## AgAuSe4 in P2_1/m, monoclinic
r2SCAN+rVV10 results
imaginary part of the dielectric constant due to interband transitions at 0.5 eV: 0.00
imaginary part of the dielectric constant due to interband transitions at 0.75 eV: 0.24
imaginary part of the dielectric constant due to interband transitions at 1 eV: 2.3
imaginary part of the dielectric constant due to interband transitions at 1.25 eV: 8.6
imaginary part of the dielectric constant due to interband transitions at 1.5 eV: 15
imaginary part of the dielectric constant due to interband transitions at 2 eV: 14

## Sr5Cu2Zn5 in C2/m, monoclinic
DFT-r2SCAN results
imaginary part of the dielectric constant due to interband transitions at 3 eV: 5.2
imaginary part of the dielectric constant due to interband transitions at 5 eV: 2.7

## ScMg2Zn9 in R-3m, rhombohedral
DFT-r2SCAN results
imaginary part of the dielectric constant due to interband transitions at 3 eV: 21
imaginary part of the dielectric constant due to interband transitions at 5 eV: 4.0

## NbNi2Ir in Cmcm, orthorhombic
DFT-r2SCAN results
imaginary part of the dielectric constant due to interband transitions at 0.5 eV: 42
imaginary part of the dielectric constant due to interband transitions at 0.75 eV: 38
imaginary part of the dielectric constant due to interband transitions at 1 eV: 48
imaginary part of the dielectric constant due to interband transitions at 1.25 eV: 52
imaginary part of the dielectric constant due to interband transitions at 1.5 eV: 48
imaginary part of the dielectric constant due to interband transitions at 2 eV: 41

## Ta2NbB4 in Immm, orthorhombic
DFT-r2SCAN results
imaginary part of the dielectric constant due to interband transitions at 0.5 eV: 53
imaginary part of the dielectric constant due to interband transitions at 0.75 eV: 40
imaginary part of the dielectric constant due to interband transitions at 1 eV: 29
imaginary part of the dielectric constant due to interband transitions at 1.25 eV: 25
imaginary part of the dielectric constant due to interband transitions at 1.5 eV: 25
imaginary part of the dielectric constant due to interband transitions at 2 eV: 17

## Mg2Ag6In in P4_2/mnm, tetragonal
DFT-r2SCAN results
imaginary part of the dielectric constant due to interband transitions at 0.5 eV: 99
imaginary part of the dielectric constant due to interband transitions at 0.75 eV: 46
imaginary part of the dielectric constant due to interband transitions at 1 eV: 25
imaginary part of the dielectric constant due to interband transitions at 1.25 eV: 13
imaginary part of the dielectric constant due to interband transitions at 1.5 eV: 8.5
imaginary part of the dielectric constant due to interband transitions at 2 eV: 11

## LaMg6In6 in Immm, orthorhombic
DFT-r2SCAN results
imaginary part of the dielectric constant due to interband transitions at 0.5 eV: 129
imaginary part of the dielectric constant due to interband transitions at 0.75 eV: 78
imaginary part of the dielectric constant due to interband transitions at 1 eV: 52
imaginary part of the dielectric constant due to interband transitions at 1.25 eV: 40
imaginary part of the dielectric constant due to interband transitions at 1.5 eV: 41
imaginary part of the dielectric constant due to interband transitions at 2 eV: 27

## TaCuGa in Amm2, orthorhombic
DFT-r2SCAN results
imaginary part of the dielectric constant due to interband transitions at 3 eV: 14
imaginary part of the dielectric constant due to interband transitions at 5 eV: 12

## ThMo2Si2C in P4/mmm
DFT-r2SCAN results
imaginary part of the dielectric constant due to interband transitions at 3 eV: 15
imaginary part of the dielectric constant due to interband transitions at 5 eV: 11

## La2Pd9Ga in Cmmm, orthorhombic
DFT-r2SCAN results
imaginary part of the dielectric constant due to interband transitions at 3 eV: 12
imaginary part of the dielectric constant due to interband transitions at 5 eV: 6.8

## Y3CuSe2 in C2/m, monoclinic
DFT-r2SCAN results
imaginary part of the dielectric constant due to interband transitions at 0.5 eV: 52
imaginary part of the dielectric constant due to interband transitions at 0.75 eV: 41
imaginary part of the dielectric constant due to interband transitions at 1 eV: 23
imaginary part of the dielectric constant due to interband transitions at 1.25 eV: 14
imaginary part of the dielectric constant due to interband transitions at 1.5 eV: 11
imaginary part of the dielectric constant due to interband transitions at 2 eV: 6.7

## CsCl-type YbPd
DFT-r2SCAN results
imaginary part of the dielectric constant due to interband transitions at 0.5 eV: 62
imaginary part of the dielectric constant due to interband transitions at 0.75 eV: 53
imaginary part of the dielectric constant due to interband transitions at 1 eV: 38
imaginary part of the dielectric constant due to interband transitions at 1.25 eV: 34
imaginary part of the dielectric constant due to interband transitions at 1.5 eV: 24
imaginary part of the dielectric constant due to interband transitions at 2 eV: 10

## Pd6Pt2Al in P4_2/mnm, tetragonal
DFT-r2SCAN results
imaginary part of the dielectric constant due to interband transitions at 3 eV: 11
imaginary part of the dielectric constant due to interband transitions at 5 eV: 5.2

## Pd4Zn in Fdd2, orthorhombic
DFT-r2SCAN results
imaginary part of the dielectric constant due to interband transitions at 0.5 eV: 86
imaginary part of the dielectric constant due to interband transitions at 0.75 eV: 63
imaginary part of the dielectric constant due to interband transitions at 1 eV: 48
imaginary part of the dielectric constant due to interband transitions at 1.25 eV: 37
imaginary part of the dielectric constant due to interband transitions at 1.5 eV: 30
imaginary part of the dielectric constant due to interband transitions at 2 eV: 24

## HfAg4 in I4/m, tetragonal
DFT-r2SCAN results
imaginary part of the dielectric constant due to interband transitions at 3 eV: 12
imaginary part of the dielectric constant due to interband transitions at 5 eV: 8.0

## Sc2PdGa in Pmma
DFT-r2SCAN results
imaginary part of the dielectric constant due to interband transitions at 0.5 eV: 51
imaginary part of the dielectric constant due to interband transitions at 0.75 eV: 30
imaginary part of the dielectric constant due to interband transitions at 1 eV: 21
imaginary part of the dielectric constant due to interband transitions at 1.25 eV: 19
imaginary part of the dielectric constant due to interband transitions at 1.5 eV: 20
imaginary part of the dielectric constant due to interband transitions at 2 eV: 17

## CuTa2Se5 in Cmcm, orthorhombic
r2SCAN+rVV10 results
imaginary part of the dielectric constant due to interband transitions at 3 eV: 8.3
imaginary part of the dielectric constant due to interband transitions at 5 eV: 8.0

## La5Ru3Ga2 in I2_13, cubic
DFT-r2SCAN results
imaginary part of the dielectric constant due to interband transitions at 3 eV: 18
imaginary part of the dielectric constant due to interband transitions at 5 eV: 8.1

## Zr2AuN in Cmcm, orthorhombic
DFT-r2SCAN results
imaginary part of the dielectric constant due to interband transitions at 0.5 eV: 43
imaginary part of the dielectric constant due to interband transitions at 0.75 eV: 38
imaginary part of the dielectric constant due to interband transitions at 1 eV: 29
imaginary part of the dielectric constant due to interband transitions at 1.25 eV: 30
imaginary part of the dielectric constant due to interband transitions at 1.5 eV: 32
imaginary part of the dielectric constant due to interband transitions at 2 eV: 22

## CaCuAl3 in I4mm
DFT-r2SCAN results
imaginary part of the dielectric constant due to interband transitions at 3 eV: 19
imaginary part of the dielectric constant due to interband transitions at 5 eV: 4.6

## TaNb2W in F-43m, cubic
DFT-r2SCAN results
imaginary part of the dielectric constant due to interband transitions at 3 eV: 20
imaginary part of the dielectric constant due to interband transitions at 5 eV: 24

## Ca2AuGa in Amm2
DFT-r2SCAN results
imaginary part of the dielectric constant due to interband transitions at 3 eV: 5.4
imaginary part of the dielectric constant due to interband transitions at 5 eV: 4.9

## BaAuGe in P6_3/mmc, hexagonal
DFT-r2SCAN results
imaginary part of the dielectric constant due to interband transitions at 0.5 eV: 5.8
imaginary part of the dielectric constant due to interband transitions at 0.75 eV: 7.4
imaginary part of the dielectric constant due to interband transitions at 1 eV: 8.8
imaginary part of the dielectric constant due to interband transitions at 1.25 eV: 17
imaginary part of the dielectric constant due to interband transitions at 1.5 eV: 22
imaginary part of the dielectric constant due to interband transitions at 2 eV: 12

## LaAuGa2Al in Imm2
DFT-r2SCAN results
imaginary part of the dielectric constant due to interband transitions at 0.5 eV: 16
imaginary part of the dielectric constant due to interband transitions at 0.75 eV: 49
imaginary part of the dielectric constant due to interband transitions at 1 eV: 45
imaginary part of the dielectric constant due to interband transitions at 1.25 eV: 31
imaginary part of the dielectric constant due to interband transitions at 1.5 eV: 28
imaginary part of the dielectric constant due to interband transitions at 2 eV: 27